Al2TeSe2 (space group Cc) | rev-vdW-DF2 | mass density 4.17 g/cm³ | formation energy ΔE_cp relative to the most competing phases 40 meV per atom